Simulation summary

With MACE-MPA-0 (machine-learned potential), we obtain for an ultrathin sheet of BiSbS$_{3}$ (+1.6% in-plane biaxial strain) an energy difference ΔE with respect to the unstrained lattice of 3.236 meV atom⁻¹ and an average in-plane stress σ$_{2D}$ (+ tensile, − compressive) of 1.126 N/m.

Calculations on Sc2O3 in C2/m (-2.4% uniaxial strain along [001]) with r2SCAN yield a harmonic mean of the directional hole effective masses of 2.584 m₀, an energy difference ΔE with respect to the unstrained lattice of 5.069 meV atom⁻¹ and a uniaxial tensile stress (negative in compression) of -5.182 GPa.

Calculations on InGa2N3 in I-4m2 (+1% biaxial strain in the (001) plane) with GFN1-xTB (tight binding) yield an energy difference ΔE with respect to the unstrained lattice of 1.086 meV atom⁻¹ and a mean in-plane stress σ$_{∥}$ (positive = tensile) of 1.203 GPa.

Calculations on Ga$_{4}$P$_{3}$N in Cm, monoclinic ((010)-plane biaxial strain: +2.4%, cell clamped out of plane) with PBE yield a ⟨d$_{NN}$⟩ of 2.222 Å, a minimum first-shell distance around Ga of 2.079 Å and a maximum distance from Ga to its first-shell neighbors of 2.487 Å.

With PET-OMat-S (machine-learned potential), we obtain for CoAgAl2 in P4/mmm (remark: without LO-TO splitting) a highest optical phonon frequency at Γ of 321 cm-1.

Calculations on In2PSb in P3m1 (P3m1 order with 12% unlike pairs) with PET-OMat-S (machine-learned potential) yield a volume per atom of 31.3 A^3/atom.

Calculations on SrCaSn2O6 in P4/mmm with SevenNet-l3i5 (machine-learned potential) yield a min. optical phonon freq. at Γ (imag. as negative) of -201.4 cm-1.

With r2SCAN, we obtain for AuAlSn2O6 in Pmm2 (at 5 GPa) (remark: doubtful) a N(E) within ~0.2 eV of E$_{F}$ of 0.129 states/eV per atom.